DFT results

| compound | symmetry | method | mean distance from Mn to its 4 nearest neighbours [Å] |
|---|---|---|---|
| Ce₂Mn₃FeGe₄ | C222, orthorhombic | PBEsol | 2.391 |
| Ca₂Mn₂CuNiAs₄ | I2₁2₁2₁, orthorhombic | r2SCAN | 2.484 |